Calculated properties

| compound | symmetry | system | method | remark | result |
|---|---|---|---|---|---|
| Hf3Zr3GaSb2 | P-62m | - | LDA (VWN) | - | calculated band-gap energy 0.0 eV |
| NbMo2SSe5 | - | neutral Se vacancy (site 1 of 5) in a sheet, 27-atom simulation cell | HSE12 | doubtful | work function Φ 5.7 eV |